Calculated properties

formula, system, theory, remark, result
gas-phase reaction RuCp2 + Si(OH)(NH2)3 → Ru(OSi(NH2)3)Cp + CpH, second reactant: a molecular model of a silanol on nitride; surface modeled: silicon nitride, transition-state theory with Eckart tunneling on PW6B95-D3(BJ)//ωB97X-D3(BJ), "not checked against measurements; another of the model's groups binds in the highest saddle, which may lie too low; part of the path wasn't followed, so the barrier may be higher", "log10 of the rate constant in cm³ molecule⁻¹ s⁻¹ (100 °C, high-pressure limit) -40.4; log10 of the rate constant in cm³ molecule⁻¹ s⁻¹ (200 °C, high-pressure limit) -35.1; log10 of the rate constant in cm³ molecule⁻¹ s⁻¹ (300 °C, high-pressure limit) -31.6; log10 of the rate constant in cm³ molecule⁻¹ s⁻¹ (400 °C, high-pressure limit) -29.2"
bixbyite indium oxide, "substitutional C on the In site (C_In), off-center C at the In(C2) site, vacancy-interstitial-like geometry, charge state +1, defect density 1e20 cm⁻³, electron-phonon scattering not included", HSE06 (partly with r2SCAN force constants) + T-matrix and Boltzmann transport, "the same calculation in r2SCAN missed its lab check on dopants that give free carriers; rough, as an atom is too loosely held to be harmonic", mean phonon-defect scattering rate from the mass change alone (0.5 THz) 0.011 ns⁻¹; mean phonon-defect scattering rate from the mass change alone (1 THz) 0.17 ns⁻¹; mean phonon-defect scattering rate from the mass change alone (1.5 THz) 0.79 ns⁻¹; mean phonon-defect scattering rate from the mass change alone (2 THz) 2.3 ns⁻¹; mean phonon-defect scattering rate from the mass change alone (3 THz) 11 ns⁻¹; mean phonon-defect scattering rate from the mass change alone (4 THz) 34 ns⁻¹
(0001) surface of α-quartz (SiO2) with 9.7 geminal silanol groups per nm², "Al atom (bonded to 3 C, and to O of the surface) of intact adsorbed AlMe3, adsorbed at an areal density of 0.70/nm²", r2SCAN on r2SCAN+rVV10 geometries, -, "Bader charge of Al (ground state) 2.31 e; Bader charge of Al (with the core hole, counting its charge) 2.40 e; adsorbate's gain of Bader electrons with the core hole (which overstates the charge transfer) 0.13"
MoO2Cl2 adsorbed on Si-terminated Mo5Si3(110), -, optB88-vdW//rev-vdW-DF2, the same calculation in rev-vdW-DF2 missed its lab check on binding energies, harmonic free energy of adsorption at 10 Pa (200 °C) -1.05 eV; harmonic free energy of adsorption at 10 Pa (300 °C) -0.75 eV; harmonic free energy of adsorption at 10 Pa (400 °C) -0.45 eV
reaction ClNO2(g) + e⁻ → NO2⁺(g) + Cl⁻(g) + e⁻, -, CCSD(T)//ωB97X-D3(BJ), not checked against measurements, thermochemical threshold energy at 0 K 7.41 eV
In-doped rutile TiO2 with 1 In replacing Ti and 1 interstitial H per 8 formula units, "minimum-energy configuration among those examined, no residual stress, sp. gr. P1, rutile parent-cell axes (a ≤ b)", LDA, the same calculation in r2SCAN+rVV10 missed its lab check; undoped rutile TiO2 comes out much too soft, soft-mode frequency along a 77 cm-1; soft-mode frequency along b 171 cm-1; soft-mode frequency along c 114 cm-1; soft-mode share of the ionic permittivity along a 0.13; soft-mode share of the ionic permittivity along b 0.54; soft-mode share of the ionic permittivity along c 0.17
non-crystalline Ta2O5 with 4.7 surface OH groups per square nanometer, "reaction O-H* + HfCpCl3 → O-HfCl3* + CpH (HfCpCl3 = trichloro(cyclopentadienyl)hafnium), A = 1.27 nm² per cell", r2SCAN+rVV10, one patch of a glass that a learned potential made; other bonds change too; the slab has a lower form, length of the new Hf-O bond in the product 1.94 Å
α-alumina, "C-N pair (C_Al–N_O), charge +1, spin 1/2, about C1 symmetry, nucleus: O with 3 Al at 1.80 to 1.93 Å, 2.49 Å from the atom with the most spin", PBEsol on HSE06 geometries, this charge is never the stable one, isotropic ¹⁷O hyperfine coupling a -28.7 MHz; axial ¹⁷O hyperfine coupling b (A∥ = a + 2b) -41.6 MHz; quadrupole coupling eQVzz/h of ¹⁷O 1.97 MHz; net spin on the atom (in its Voronoi cell) 0.264 electrons